First-principles data

Crystal, System, Theory, Remark, Isotropic ⁶⁹Ga hyperfine coupling a [MHz], Axial ⁶⁹Ga hyperfine coupling b (A∥ = a + 2b) [MHz]
hexagonal gallium nitride, "Pt at an interstitial site (Pt_{i}), charge +1, spin 1/2, about C1 symmetry, nucleus: Ga with 4 N at 1.92 to 1.98 Å and 1 Pt at 2.65 Å, 2.65 Å from the atom with the most spin", PBEsol on HSE06 geometries, the isotropic part lacks core polarization, -19.0, 0.55
β-gallium oxide, "substitutional Re impurity at the Ga site (Re_{Ga}), charge +3, spin 1/2, on the Ga site with 6 O at a mean 2.00 Å, about Cs symmetry, nucleus: Ga with 4 O at 1.81 to 1.94 Å, 3.53 Å from the atom with the most spin, mean of 2 alike", DD-PBE0 on HSE06 geometries, the isotropic part lacks core polarization, 9.06, 0.98